Calculated properties

hexagonal K4Na2AsBi [#187], Te dopant on an As site, 1 in 4 / DFT (r2SCAN) / lattice constant a 5.584 Å / lattice constant c 10.98 Å / mean distance from the doped site to its 11 nearest neighbours 3.664 Å / change in volume per atom 3.349 %
Lu2Sc4Zn5Si [C2/m] / DFT (PBEsol) / density of states within about 0.4 eV of the Fermi level 0.706 states/eV per atom / energy of mixing from Sc6Zn5Si and Lu6Zn5Si in the Cmmm structure 9.150 meV/atom
SnGeBi4Te8, freestanding sheet / DFT (r2SCAN) / computed widest gap near the Fermi level 0.874 eV / computed gap between filled and empty levels 0.874 eV
CuAu-type InCuS2, Bi dopant on a Cu site, 1 in 8 / optB88-vdW (remark: doubtful: it includes the strain energy of another functional's geometry) / substitution energy 2.15 eV
tetragonal VLaO4, Ca dopant on a La site, 1 in 6 / mBEEF / net spin moment of the cell 1 μB / largest spin moment on one atom 0.065 μB
tetragonal CrLi2NaO4(1 0 0) slab [#121], 5.0 Å film / WC / largest spin moment on one atom 0.887 μB
pyrite-type GeN2, Ni dopant on a N site, 1 in 16 / HISS / computed widest gap near the Fermi level 2.430 eV / computed gap between filled and empty levels 2.430 eV / net spin moment of the cell 1 μB / largest spin moment on one atom 0.552 μB
Cr2NbSe6, neutral Se vacancy (next to 2 Cr and 1 Nb) in a sheet, 27-atom cell / DFT (PBEsol) (remark: doubtful) / net spin moment of the cell 14.99 μB
tetragonal BeH2(1 1 0) slab [#122], 8.3 Å film / hybrid DFT (HSE06) / ionization energy 8.43 eV
orthorhombic HfGeSi2O8 [#35] / DFT (PBEsol) / computed band gap 2.62 eV
orthorhombic VRb2Cl3F(1 0 0) slab [#71], 6.3 Å film / r2SCAN+D3(BJ)-ATM (remark: not the ground state) / surface energy 0.43 J/m²
monoclinic VTiO3(1 0 0) slab [#11], 9.1 Å film / DFT (PBEsol) (remark: doubtful) / surface energy 1.59 J/m²
tetragonal Pd7LaAs2(1 0 0) slab [#139], 4.1 Å film / DFT (r2SCAN) / mean distance to the nearest neighbour 2.546 Å / distance between the film's outermost nuclei 2.753 Å / shortest distance between two atoms 2.445 Å
monoclinic Pt16Ni2Nb9 [#12], middle pair / hybrid DFT (HSE06) (remark: doubtful: it includes the strain energy of another functional's geometry) / interaction energy of the pair (negative for attraction) -0.043 eV
tetragonal Cu2ScLuO2Se2 [#99], neutral Lu vacancy, 32-atom cell, from the pure elements / PET-OMAD-S (machine-learned potential) / formation energy 6.28 eV
tetragonal ZnAg2GeTe4 [#121], neutral Zn antisite on the Ge site, 32-atom cell / hybrid DFT (HSE06) / density of states within about 0.4 eV of the Fermi level 0.291 states/eV per atom
monoclinic Cu2Te [#12], neutral Te vacancy, 24-atom cell / mBEEF / density of states within about 0.4 eV of the Fermi level 0.274 states/eV per atom
tetragonal ZrTiCrN3(1 1 0) slab [#107], 8.7 Å film / hybrid DFT (HSE06) / work function 2.54 eV
tetragonal GaPt12Y3 [#123], neutral Pt vacancy (site 5 of 5), 32-atom cell, from the pure elements / PET-OMat-S (machine-learned potential) / formation energy 1.09 eV
orthorhombic Al2Pt3La(1 1 0) slab [#63], 6.3 Å film / SCAN+rVV10 / density of states within about 0.2 eV of the Fermi level 0.572 states/eV per atom
rhombohedral SnSrNa2Cl6 [#146], neutral Na vacancy (site 1 of 2), 30-atom cell, from the pure elements / r2SCAN+rVV10 (remark: doubtful: it includes the strain energy of another functional's geometry) / formation energy 3.80 eV
rock-salt ScSe [Fm-3m], Co substituting for Sc, 1 in 16 / AM05 (remark: doubtful: it includes the strain energy of another functional's geometry) / substitution energy 1.75 eV
ordered GaTe0.375Se0.625, As dopant on a Se site (site 1 of 5) in a sheet, 20% As / mBEEF (remark: doubtful) / work function 5.64 eV
rhombohedral ZrHf3C2N2 [#160] / hybrid DFT (HSE06) / density of states within about 0.4 eV of the Fermi level 0.191 states/eV per atom